| Formula | System | Method | Remark | Result |
|---|---|---|---|---|
| one He atom on free-standing monolayer 1H-WS2 with a vacancy of one W and three of its S neighbours (cut from the upper face) | - | RPBE-D3(0) on r2SCAN+rVV10 geometries | r2SCAN+rVV10 missed its lab check on the few such cases measured; the defect has reconstructed, with an atom moved to another site; partly strain, at r2SCAN+rVV10's lattice constant | permeation transition-state energy relative to the gas phase 1.92 eV; diffusion barrier through the layer from the upper-side physisorption well 1.95 eV |
| single O₂ molecule on suspended graphene with a two-atom vacancy surrounded by 4 O dopants substituting the rim carbons | - | RPBE-D3(0) on r2SCAN+rVV10 geometries | r2SCAN+rVV10 missed its lab check on the few such cases measured; may not be converged; one such state, which may not be the lowest | energy of the chemisorbed state relative to the free gas molecule 0.65 eV |
| one HF molecule on free-standing monolayer h-BN with a triangular 16-atom hole (ten B and six N) whose 12 rim atoms are replaced by O | the relaxed defect's two sides differ, and one is called the upper | r2SCAN+rVV10 | r2SCAN+rVV10 missed its lab check on the few such cases measured; only a gas that has settled in a well meets a barrier | permeation transition-state energy relative to the gas phase -0.288 eV |
| one Xe atom on free-standing monolayer h-BN with a 13-atom hole (the three rings about one B) whose 9 rim atoms each carry one H | - | r2SCAN+rVV10 | r2SCAN+rVV10 missed its lab check on the few such cases measured; only a gas that has settled in a well meets a barrier | permeation transition-state energy relative to the gas phase -0.134 eV |
| one H2 molecule on free-standing monolayer 1H-MoS2 with two neighbouring S vacancies in the upper face | - | rev-vdW-DF2 on r2SCAN+rVV10 geometries | r2SCAN+rVV10 missed its lab check on the few such cases measured; one such state, which may not be the lowest | dissociative chemisorption energy relative to the free gas molecule -0.71 eV |